Simulation summary

DFT (PBEsol) predicts that Sc3Ag2RhGe3 in Amm2 has a calculated bandgap of 0.00 eV.
DFT (PBEsol) gives a (10-10) slab of Y₆GaAs₂ in P-62m (13.6 Å film) a calculated bandgap of 0.00 eV.
optB88-vdW gives a (100) slab of CaPt₂AlSi in P4/nmm (16.5 Å film) a calculated bandgap of 0.00 eV.
HSE06 hybrid DFT predicts that a (010) slab of TiPt₂ in Immm (5.7 Å film) has a calculated bandgap of 0.00 eV.
DFT-LDA predicts that a (0001) slab of ScPd₃Au₃ in R-3 (9.3 Å film) has a calculated bandgap of 0.00 eV.
HSE03 gives aluminum selenide in Imm2 a calculated bandgap of 2.29 eV. Experiment gives Al2Se3 (defect wurtzite, P63mc) a band gap of 3.1 eV (300 K).
r2SCAN+rVV10 gives a (010) slab of La₄N₂O₃ in C2/m (3.7 Å film) a calculated bandgap of 1.55 eV.
HISS+SOC predicts that the (001) surface of PbTe2 in Pnnm (11.8 Å film) has a calculated bandgap of 0.25 eV.
HSEsol gives a (10-10) slab of LaNi₂Ga in P6₃/mmc (3.6 Å film) a calculated bandgap of 0.00 eV.
HSE06 hybrid DFT predicts that a (11-20) slab of Sc₃O in P6₃22 (13.9 Å film) has a calculated bandgap of 0.00 eV.
PBEsol+D3 gives In₃Al₂PSb₄ in R3m a calculated bandgap of 0.00 eV.
vdW-DF-C09 predicts that Ir₂RhCo₃ in P3m1 has a calculated bandgap of 0.00 eV.